Simulation summary

Within r2SCAN, the (11-20) surface of Ba2Ga3Si (P-6m2) (6.5 Å film) is found to have a vacuum work function of 3.09 eV.